Computed values

gas-phase dissociation InH2(NHtBu) → InH(NHtBu) + H by ωB97M-V//ωB97X-D3(BJ) (remark: not checked against measurements) → bond dissociation energy at 0 K 3.09 eV
zirconium nitride (Fm-3m, no. 225), vacancy-mediated migration of Pt, replacing nitrogen, with a nitrogen-site vacancy as its partner by PBEsol on r2SCAN geometries (remark: not checked against measurements; activation energies built on it missed their lab check) → 3D migration barrier 3.56 eV, E<sub>saddle</sub>,max (solute hops) − E<sub>min</sub> (solute–vacancy pair) 2.92 eV
L12 LaTl3 (Pm-3m), r2SCAN structure by r2SCAN with spin–orbit coupling + Boltzmann transport with a constant relaxation time (remark: the same calculation in r2SCAN missed its lab check on Hall coefficients for a constant mean free path; the mean Hall coefficient's sign depends on the scattering that is assumed) → ordinary low-field Hall coefficient R<sub>H</sub> at 295 K (negative for electrons) -4.81 ×10⁻¹⁰ m³/C
aqueous half-reaction [Ru(NH3)6]³⁺ + e⁻ ⇌ [Ru(NH3)6]²⁺ by ωB97M-V/C-PCM//B3LYP-D4 with no outer waters and a literature proton hydration energy (remark: the same calculation in ωB97M-V/SMD missed its lab check) → standard reduction potential E° versus the standard hydrogen electrode 0.61 V
clean (100)-oriented tungsten surface, one impact of a neutral 25 eV He atom, incident along the normal, on a line that passes 1.65 Å from W at the top and 1.80 Å from W at the top, slab at 0 K, at the moment of the greatest force on the projectile by PBEsol on r2SCAN geometries (remark: not checked against measurements; one trajectory, not a mean) → E<sub>pot</sub> − E<sub>pot</sub>(slab at rest, projectile at ∞) 21.08 eV
chlorine-terminated m-HfO<sub>2</sub>(-111) with a Cl surface density of 9.2 nm⁻², ligand transfer Cl* + Hacac → acac* + HCl, which hands acac to a top Hf atom (originally bonded to 4 O and 3 Cl), A = 1.31 nm² per surface cell by r2SCAN+rVV10 (remark: not checked against measurements; includes the strain of a crowded layer) → pre-reaction adsorption energy, negative for a bound state -0.56 eV
a-InGaZnO (In:Ga:Zn = 5:1:6), O atom (bonded to 1 In, 1 Ga and 2 Zn; 3.08 Å from the defect) at an O vacancy holding one H (charge -1; as H on metal; the missing O was bonded to 1 In and 3 Zn; nearest metals Zn at 1.6 Å, Zn at 1.8 Å, In at 2.0 Å, Zn at 2.2 Å and Zn at 3.1 Å) by LAK on r2SCAN geometries (remark: such values missed their lab check; a learned potential made the glass; it may ionize in a larger cell; metals trap two of the electrons, and in HSE06 such forms are almost never as stable as charge +1) → ¹⁷O C_Q -3.62 MHz
gas-phase ligand-exchange reaction Al(CH<sub>3</sub>)<sub>2</sub>Cl + BH<sub>3</sub> → AlH(CH<sub>3</sub>)<sub>2</sub> + BH<sub>2</sub>Cl by r2SCAN-D4//ωB97X-D3(BJ) (remark: not checked against measurements) → enthalpy change of the reaction at 298 K 73.1 kJ mol⁻¹